First-principles data

Li₂MgCoN₂ (space group No. 160)
functional: DFT (PBEsol)
remark: not the ground state
average DOS within approximately ±0.2 eV of the Fermi level: 0.408 states/eV per atom
arithmetic mean of the Voigt and Reuss shear moduli: 80.05 GPa
Young's modulus (Voigt–Reuss–Hill average): 194.3 GPa
elastic stiffness c11: 215.8 GPa
elastic stiffness c12: 53.00 GPa
elastic stiffness c13: 73.58 GPa